DFT results

r2SCAN+rVV10 gives Sc2NiCu6 (100) (#12) (10.9 Å film) a density of states within about 0.2 eV of the Fermi energy of 0.474 states/eV per atom.
AM05 predicts that a silicon-on-gallium substitution (Si(Ga)) (site 1 of 4) in ordered GaP0.75As0.25 (#6) (1 in 16) (remark: doubtful: it includes the strain energy of another functional's geometry) has a substitution energy of 0.84 eV.
DFT (r2SCAN) gives B5As3Sb2 (100) (#5) (7.8 Å film) an ionization potential of 5.30 eV.
HISS+SOC predicts that Pb4SnS4Se (010) (#44) (5.9 Å film) (remark: doubtful: it includes the strain energy of another functional's geometry) has a specific surface energy of 0.02 J m-2.